hydroxylated wurtzite ZnO(0001), with 5.6 bridging OH per nm², recoil ejection of Zn from the surface, kick along the outward normal to the Zn atom, which has 4 Zn-O bonds to the surface and lies 2.37 Å below the highest atom, 1.08 nm² cell at 0 K
functional: r²SCAN molecular dynamics
remark: not checked against measurements
outward kinetic energy left to the Zn(OH) once it has escaped (estimated after a recoil of 12.24 eV): 1.94 eV
outward kinetic energy left to the Zn(OH) once it has escaped (estimated after a recoil of 12.77 eV): 2.63 eV
outward kinetic energy left to the Zn(OH) once it has escaped (estimated after a recoil of 13.9 eV): 3.83 eV